Calculated properties

r2SCAN gives HfZrO in #14 a field gradient Vzz (Hf) of -5.83 ×10²¹ V/m², a field gradient's asymmetry (Hf) of 0.88, a quadrupole coupling size (Hf) of 475 MHz, a highest NQR line (Hf) of 93.3 MHz, a field gradient Vzz (Zr) of 3.37 ×10²¹ V/m² and a field gradient's asymmetry (Zr) of 0.64.
r2SCAN+rVV10 predicts that NbPdTe$_2$ in #14 has a field gradient Vzz (Pd) of 5.10 ×10²¹ V/m², a field gradient's asymmetry (Pd) of 0.42, a quadrupole coupling size (Pd) of 81.4 MHz, a highest NQR line (Pd) of 23.6 MHz, a field gradient Vzz (Nb) of 4.69 ×10²¹ V/m² and a field gradient's asymmetry (Nb) of 0.61.
r2SCAN predicts that Na$_3$Sc$_2$SbS$_6$ in #12 has a field gradient Vzz (Sc) of 0.47 ×10²¹ V/m², a field gradient's asymmetry (Sc) of 0.05, a quadrupole coupling size (Sc) of 2.48 MHz, a highest NQR line (Sc) of 0.531 MHz, a field gradient Vzz (Sb) of -2.46 ×10²¹ V/m² and a field gradient's asymmetry (Sb) of 0.10.
r2SCAN gives SrRhCu$_2$Ga$_4$ in #166 a field gradient Vzz (Sr) of -0.86 ×10²¹ V/m², a field gradient's asymmetry (Sr) of 0.00, a quadrupole coupling size (Sr) of 6.36 MHz, a highest NQR line (Sr) of 1.06 MHz, a field gradient Vzz (Cu) of -0.77 ×10²¹ V/m² and a field gradient's asymmetry (Cu) of 0.00.
r2SCAN+rVV10 gives C10H12N2O6SZn in C2/c a field gradient Vzz (N) of -7.16 ×10²¹ V/m², a field gradient's asymmetry (N) of 0.11, a quadrupole coupling size (N) of 3.54 MHz, a highest NQR line (N) of 2.75 MHz, a field gradient Vzz (Zn) of 7.92 ×10²¹ V/m² and a field gradient's asymmetry (Zn) of 0.22.
r2SCAN predicts that Ba$_3$Bi$_2$WO$_9$ in #165 has a field gradient Vzz (Bi) of -16.4 ×10²¹ V/m², a field gradient's asymmetry (Bi) of 0.00, a quadrupole coupling size (Bi) of 167 MHz, a highest NQR line (Bi) of 27.8 MHz, a field gradient Vzz (W) of 1.27 ×10²¹ V/m² and a field gradient's asymmetry (W) of 0.00.
r2SCAN gives La$_4$Pd$_{12}$Sn in #229 a field gradient Vzz (La) of -3.08 ×10²¹ V/m², a field gradient's asymmetry (La) of 0.00, a quadrupole coupling size (La) of 15.3 MHz, a highest NQR line (La) of 3.29 MHz and a field gradient Vzz (Sn) of 0.00 ×10²¹ V/m².
r2SCAN+rVV10 gives C$_{10}$H$_9$AuBrNS in #2 a field gradient Vzz (N) of -4.58 ×10²¹ V/m², a field gradient's asymmetry (N) of 0.12, a quadrupole coupling size (N) of 2.26 MHz, a highest NQR line (N) of 1.76 MHz, a field gradient Vzz (S) of 17.1 ×10²¹ V/m² and a field gradient's asymmetry (S) of 0.54.
r2SCAN predicts that CaCu$_2$In$_2$ in #12 has a field gradient Vzz (Ca) of -2.53 ×10²¹ V/m², a field gradient's asymmetry (Ca) of 0.96, a quadrupole coupling size (Ca) of 2.49 MHz, a highest NQR line (Ca) of 0.480 MHz, a field gradient Vzz (Cu) of 4.33 ×10²¹ V/m² and a field gradient's asymmetry (Cu) of 0.13.
r2SCAN+rVV10 predicts that LiTlPo in #129 has a field gradient Vzz (Po) of 6.60 ×10²¹ V/m² and a field gradient's asymmetry (Po) of 0.00.
r2SCAN predicts that Au3In2Ga2 in C2/m has a field gradient Vzz (In) of 15.8 ×10²¹ V/m², a field gradient's asymmetry (In) of 0.25, a quadrupole coupling size (In) of 296 MHz, a highest NQR line (In) of 49.0 MHz, a field gradient Vzz (Ga) of -7.14 ×10²¹ V/m² and a field gradient's asymmetry (Ga) of 0.24.
r2SCAN+U+rVV10 predicts that BaAgMnCl$_6$ in #163 has a field gradient Vzz (Mn) of -0.68 ×10²¹ V/m², a field gradient's asymmetry (Mn) of 0.00, a quadrupole coupling size (Mn) of 5.40 MHz, a highest NQR line (Mn) of 1.62 MHz, a field gradient Vzz (Cl) of 14.3 ×10²¹ V/m² and a field gradient's asymmetry (Cl) of 0.40.
r2SCAN+rVV10 predicts that C$_6$H$_4$BO$_2$Cl in #15 has a field gradient Vzz (B) of 2.02 ×10²¹ V/m², a field gradient's asymmetry (B) of 0.17, a quadrupole coupling size (B) of 1.98 MHz, a highest NQR line (B) of 0.994 MHz, a field gradient Vzz (O) of 12.9 ×10²¹ V/m² and a field gradient's asymmetry (O) of 0.01.
r2SCAN predicts that MnPd9Ag2 in P4/mmm has a field gradient Vzz (Mn) of -0.38 ×10²¹ V/m², a field gradient's asymmetry (Mn) of 0.00, a quadrupole coupling size (Mn) of 3.05 MHz, a highest NQR line (Mn) of 0.914 MHz, a field gradient Vzz (Ag) of 0.37 ×10²¹ V/m² and a field gradient's asymmetry (Ag) of 0.00.
r2SCAN predicts that ScMgSi in I4/mmm has a field gradient Vzz (Sc) of 0.47 ×10²¹ V/m², a field gradient's asymmetry (Sc) of 0.00, a quadrupole coupling size (Sc) of 2.51 MHz, a highest NQR line (Sc) of 0.537 MHz, a field gradient Vzz (Mg) of 0.41 ×10²¹ V/m² and a field gradient's asymmetry (Mg) of 0.48.
r2SCAN gives SrCa2Ga2Si2 in Immm a field gradient Vzz (Sr) of -3.41 ×10²¹ V/m², a field gradient's asymmetry (Sr) of 0.36, a quadrupole coupling size (Sr) of 25.1 MHz, a highest NQR line (Sr) of 4.15 MHz, a field gradient Vzz (Ca) of -0.47 ×10²¹ V/m² and a field gradient's asymmetry (Ca) of 0.70.